| Formula | Space group | System | Functional | Remark | Orientationally averaged effective hole mass (harmonic average) [m0] |
|---|---|---|---|---|---|
| CsRbCu2SSe | Amm2 | - | BLYP+D3 | doubtful | 0.642 |
| V2MoO8 | Cmm2 | [100] axis strained uniaxially by -0.75% | GLLB-SC | - | 2.445 |
| C6Cl2N2S4 | P21/c | biaxially strained by +2.4% in the (001) plane | r2SCAN+D4 | doubtful | 3.488 |
| Na4ZnAs2 | R-3m | - | PBEsol | - | 0.661 |
| K2TeO4 (potassium tellurate) | I4/mmm | constrained to the Rb2TeO4 lattice | LMBJ | doubtful | 4.308 |
| m-zirconium dioxide | - | -4.5% [001] uniaxial strain, lateral dimensions fixed | PBEsol | doubtful | 1.642 |
| K2PdF3Cl | Amm2 | - | PBEsol | doubtful | 1.711 |
| Ba2SrSn2O7 | I4/mmm | under 15 GPa | PBEsol | doubtful | 2.084 |